ωB97M-V//ωB97X-D3(BJ) run on dissociative attachment of a free electron to HfF4 (gas phase, products HfF3⁻ and F) (remark: not checked against measurements) finished: thermochemical threshold E_th(0 K) = 5.70 eV
a collision-limit estimate on ωB97M-V//PBE0-D3(BJ) run on gas-phase reaction BiEt3 → BiEt2 + Et (remark: not checked against measurements) finished: log10 of the upper-bound first-order rate constant (s⁻¹) in the high-pressure limit at 200 °C = -1.7, log10 of the upper-bound first-order rate constant (s⁻¹) in the high-pressure limit at 300 °C = 2.1, log10 of the upper-bound first-order rate constant (s⁻¹) in the high-pressure limit at 400 °C = 4.8
rev-vdW-DF2 run on solid Cu(C8H15N2)2 (C8H15N2 has SMILES CC[N-]C(C)=CC(C)=NC), molecular crystal, SG P-1, 4 f.u./primitive cell finished: dens. = 1.309 g/cm^3
RPBE//rev-vdW-DF2 run on *CH3N(C)CH2CH(CH3)O + *O → *CH3N(C)CH2CH(CH2)O + *OH on Ni(111) (remark: not checked against measurements) finished: ΔE_rxn (species adsorbed separately) = 1.00 eV
r²SCAN+rVV10 run on stepped Mo(110) surface with a single Ti adatom at a close-packed step (remark: this method missed its lab check on metal adatoms; the slab's magnetism may be an artefact) finished: adatom binding energy at the foot of the step, relative to the free atom (negative if bound) = -5.506 eV
optB88-vdW//rev-vdW-DF2 run on CHCHCC adsorbed on Al/Ir-terminated IrAl(110) (remark: the same calculation in rev-vdW-DF2 missed its lab check) finished: energy of formation from CH4(g) and H2(g) = 5.53 eV
r²SCAN with HSE06 band edges run on zinc blende aluminium arsenide (No. 216), Si interstitial defect (remark: a lower state may be missing; a charge may not be stable; the guest may have taken a host atom's site) finished: upper limit of the stable charge-state range = 4 e
a collision-limit estimate on r²SCAN-D4//PBE0-D3(BJ) with Lindemann falloff run on gas-phase reaction CH3C(CH2)CCH → CH2CCCH + CH3 (remark: not checked against measurements) finished: lg(k_upper / s⁻¹) at 300 °C, 100 Pa of N2 = -11.0
DFT (r2SCAN) run on wz-Al0.75Sc0.25N with a cation-site La concentration of 8.33%, (0001) film with ε_xx = ε_yy = +1% in the film plane, one Al32Sc12La4N48 SQS supercell, all dipoles reversed together via the layered hexagonal structure (remark: not checked against measurements) finished: energy barrier for polarization reversal = 288.0 meV per formula unit, energy difference between the reversed and initial states at fixed dopant positions = 23.0 meV per formula unit, ½ΔP on switching, c-axis component = 105.3 μC/cm²
harmonic transition-state theory on r²SCAN+rVV10//rev-vdW-DF2 run on *Si2Cl6 → *SiCl2SiCl3 + *Cl on TaSi2(10-12) (Si-terminated) (remark: the same calculation in rev-vdW-DF2 missed its lab check on barriers) finished: base-10 logarithm of the forward reaction rate constant in s⁻¹ at 200 °C = 7.8, base-10 logarithm of the forward reaction rate constant in s⁻¹ at 300 °C = 8.5, base-10 logarithm of the forward reaction rate constant in s⁻¹ at 400 °C = 9.1, 300 °C reverse rate constant per site at unit coverages, log10(k/s⁻¹) = -2.3, log10 of the reactive uptake coefficient per gas-surface collision at T = 300 °C = -4.2
DFT (r2SCAN) run on low-density amorphous structure of InGaZnO4 at 4.75 grams per cubic centimetre, 10 non-hydroxyl O atoms (those within 4 Å of the defect) at interstitial H (charge -1; as a hydroxyl; nearest metals Zn at 2.4 Å, In at 2.5 Å, Zn at 2.5 Å, Zn at 2.9 Å and Ga at 3.1 Å) (remark: not checked against measurements; a learned potential made the glass; metals trap two of the electrons, and in HSE06 such forms are almost never as stable as charge +1; without the cell's charged background, about 0.2 eV higher per unit of positive charge) finished: mean O 1s ΔBE (initial state, same atoms, defective minus defect-free) = 0.04 eV
scalar-relativistic r²SCAN run on two-atom system of uncharged Na and Ir in free space, lowest electronic state found, unrestricted calculation finished: ⟨S²⟩ value at R = 1.2 Å = 0.00, ⟨S²⟩ value at R = 1.3 Å = 0.00, ⟨S²⟩ value at R = 1.4 Å = 0.00, ⟨S²⟩ value at R = 1.5 Å = 0.00, ⟨S²⟩ value at R = 1.6 Å = 2.02, ⟨S²⟩ value at R = 1.8 Å = 2.02
ωB97M-V/SMD//B3LYP-D4 run on the aqueous oxidation of the Ge-Si bond of Ge(SiH3)(OH)2-SiH3 (a cluster model of SiGe) by peracetic acid, 3 further explicit waters, etchant at 1 mol/L, multistep oxidation (remark: this method missed its lab check) finished: reactant-complex free energy at 25 °C, referenced to the free reactants = 17.6 kJ mol⁻¹, G(TS1) − ΣG(isolated reactants) at 25 °C (Ge–O bond formation and 3 H transfers) = 68.6 kJ mol⁻¹, free-energy difference at 25 °C (first intermediate, an adduct, minus separated reactants) = 24.4 kJ mol⁻¹, Gibbs energy of the second transition state relative to the separated reactants (Si-O forms and Ge-O breaks, 25 °C) = 74.3 kJ/mol, Gibbs energy of the second intermediate relative to the separated reactants (with the bond whole, 25 °C) = 60.4 kJ/mol, Gibbs energy of the third transition state relative to the separated reactants (Ge-O forms, Ge-Si breaks, O-O breaks and 2 H transfers, 25 °C) = 70.3 kJ/mol
r²SCAN with spin–orbit coupling + a Boltzmann size-effect model run on hexagonal PbPt, single-crystalline, specularity parameter p = 0, average over crystal orientations (remark: not checked against measurements; its bulk resistivity comes from a calculation that missed its lab check) finished: thin-film resistivity at 295 K and 5 nm thickness = 36.3 uOhm cm, thin-film resistivity at 295 K and 10 nm thickness = 29.7 uOhm cm, thin-film resistivity at 295 K and 20 nm thickness = 26.4 uOhm cm, thin-film resistivity at 295 K and 50 nm thickness = 24.6 uOhm cm
DFT (r2SCAN) run on copper (Cu) (No. 225), tensile loading in the [210] direction, uniaxial stress state (remark: this method missed its lab check) finished: theoretical tensile strength, taken at the first true-stress peak = 6.04 GPa, ideal strength normalized by Young's modulus = 0.051
DFT (PBEsol) run on hydroxylated MgO(111), with 13.1 bridging OH per nm², band of the antisymmetric Si-C stretch of CH3 bonded to Si (mixed with the rock of CH3 bonded to Si; one mode per cell) at the reacting site after the step O-H* + SiMe3(NMe2) → O-SiMe3* + HNMe2, cell area 0.9 nm² (remark: not checked against measurements; the product may have lower forms; rough, from few k-points) finished: per-cell infrared absorption intensity summed over x and y in the surface plane = 17 km/mol
r²SCAN-D4//ωB97X-D3(BJ) run on OH⁺ + Ga(OH)2 + 2e⁻ fragmentation channel of gas-phase Ga(OH)3 under electron impact (remark: not checked against measurements) finished: thermochemical threshold E_th(0 K) = 17.13 eV
hybrid DFT (HSE06) run on 4H-carborundum, Pt interstitial defect, at the global minimum of its migration energy profile (remark: a rival form or path lies close; not checked against measurements) finished: relaxation volume ΔV_rel of the +2 charge state, Fermi energy at the valence band edge = 22.9 Å^3, defect relaxation volume in charge state +2 at E_F = E_CBM = 23.7 Å^3
ωB97M-V//ωB97X-D3(BJ) run on gas-phase ion-pair process e⁻ + WCl4(NH2) → WCl4⁺ + NH2⁻ + e⁻ (remark: not checked against measurements) finished: thermochemical threshold E_th(0 K) = 10.63 eV
r²SCAN+rVV10 run on a shorted capacitor of tetragonal (P4mm) PbTiO3 (001) between RuO2-ended SrRuO3(001) electrodes, 17 cation planes thick, ending in PbO, cubic perovskite SrRuO3 strained to fit the film, abrupt single-domain model, with Sr in place of all the outermost cations at its top interface, polarized toward the top interface (remark: not checked against measurements; carriers spilled into the film in r2SCAN+rVV10, so barriers and fields reflect a pinned band edge, not the interface) finished: out-of-plane electric field E_z inside the film (negative if antiparallel to P) = -4.6 MV/cm
transition-state theory on rev-vdW-DF2//r²SCAN+rVV10 run on clean Ge(001)-(2×1) surface, reaction PH3(g) → PH2* + H* (dissociative adsorption) at neighbouring atoms of two dimers in one row (bare Ge and bare Ge), 2.56 nm² surface cell (remark: r2SCAN+rVV10 missed its lab check on barriers) finished: log10 of the number of barrier crossings per second per free site from the gas at 1 Torr, 300 °C = 3.4, log10 of the number of barrier crossings per second per free site from the gas at 1 Torr, 400 °C = 3.3, log10 of the number of barrier crossings per second per free site from the gas at 1 Torr, 500 °C = 3.1, log10[k(300 °C)/s⁻¹], starting from the adsorbed state = 7.3, log10[k(400 °C)/s⁻¹], starting from the adsorbed state = 8.0, log10[k(500 °C)/s⁻¹], starting from the adsorbed state = 8.6
hybrid DFT (HSE06) run on Si2N2O (Cmc21), Sb on Si's site, charge 0, spin 1/2, about C1 symmetry, nucleus: Si with 1 O at 1.60 Å and 3 N at 1.69 to 1.75 Å, 3.07 Å from the atom with the most spin finished: spin density integrated over the atom's Voronoi cell = 0.009 electrons, site-projected net spin of s character (PAW sphere) = -0.001 electrons, atomic p spin population ρ_p (PAW sphere) = 0.002 electrons, d contribution to the site's PAW-sphere spin magnetisation = 0.004 electrons
DFT (LDA) run on wurtzite ZnO with Be on 16.7% of the cation sites, stress-free, one quasi-random Zn40Be8O48 cell (remark: not checked against measurements) finished: a lattice parameter = 3.097 angstrom, unit-cell dimension along the c axis = 5.011 angstrom
PBEsol (partly with r²SCAN force constants) + T-matrix and Boltzmann transport run on zinc blende boron monophosphide (No. 216), Ge substitutional on P, q = -1, n_def = 1 × 10²⁰ cm⁻³, no scattering by free carriers (remark: the same calculation in r2SCAN missed its lab check on dopants that give free carriers) finished: average rate of phonon scattering by defects at 1.5 THz = 0.081 ns⁻¹, average rate of phonon scattering by defects at 2 THz = 0.29 ns⁻¹, average rate of phonon scattering by defects at 3 THz = 2.3 ns⁻¹, average rate of phonon scattering by defects at 4 THz = 16 ns⁻¹, average rate of phonon scattering by defects at 6 THz = 180 ns⁻¹, average rate of phonon scattering by defects at 8 THz = 82 ns⁻¹
r²SCAN+rVV10//rev-vdW-DF2 run on N(CH3)2 adsorbed on Si-terminated C54-TiSi2(111) precovered with 8.8 Si per nm², 1.36 nm² cell (remark: the same calculation in rev-vdW-DF2 missed its lab check on clean surfaces) finished: energy of formation from CH4(g), NH3(g) and H2(g) = 1.23 eV, E_ads − E_ads(clean surface), positive if weaker = 0.08 eV
RPBE//rev-vdW-DF2 run on the reaction TiCl3* → TiCl2* + Cl* on Al-terminated γ-TiAl(110) (remark: may include the slab's own magnetism) finished: activation barrier relative to the adsorbed reactant = 0.34 eV
B2GP-PLYP-D3(BJ)//ωB97X-D3(BJ) run on gas-phase dissociative ionization e⁻ + BCl(OEt) → B(OEt)⁺ + Cl + 2 e⁻ (remark: not checked against measurements) finished: thermochemical threshold E_th(0 K) = 11.78 eV
ωB97M-V//ωB97X-D3(BJ) run on gas-phase dissociation Ga(OEt)2 → Ga(OEt) + OEt (remark: not checked against measurements; a structure keeps a stray imaginary mode) finished: bond dissociation energy (BDE) at 0 K = 1.38 eV
DFT (r2SCAN) run on CaF2 (Fm-3m), La on Ca's site, in its lowest form at each charge (remark: the supercell may bias an open shell's anisotropy; not checked against measurements) finished: lowest eigenvalue of the elastic dipole tensor in charge state 0 (positive for lattice expansion) = 5.7 eV, middle principal value of the elastic dipole tensor P_ij at q = 0 (positive = expands the crystal) = 8.2 eV, highest principal component of the elastic dipole tensor, P_max (charge state 0, positive for expansion of the host) = 8.2 eV
r²SCAN ΔSCF on HSE06 geometries run on m-HfO2(001) on a-SiO2, O atom (bonded to 2 Si at 1.63 Å with an angle of 135°; 4.0 Å from the defect's centre; 4.5 Å into the amorphous SiO2 from the interface) at interstitial H (charge +1; 6.7 Å into the amorphous SiO2 from the interface) in a stack (remark: atoms' shifts narrowly missed their lab check; one small model of the interface; includes this model's interface dipole) finished: O 1s binding energy shift with respect to the average peak position within the monoclinic HfO2 without the defect = 2.77 eV
ωB97M-V//ωB97X-D3(BJ) run on the gas-phase ion-pair formation e⁻ + SnF → Sn⁺ + F⁻ + e⁻ (remark: not checked against measurements) finished: thermochemical threshold E_th(0 K) = 8.63 eV
ωB97M(2)//PBE0-D3(BJ) run on the gas-phase reaction Hf(SiCl3)(NMe2)3 → Hf(NMe2)3 + SiCl3 (remark: not checked against measurements) finished: bond dissociation enthalpy, ΔH_298 = 348.9 kJ mol⁻¹